First-principles data

Cr3C2 (Cmcm), point defect Fe(Cr) (site 2 of 2), site fraction 1/18 / v2-sregTM / DOS near E_F (about ±0.4 eV) 0.811 states/eV per atom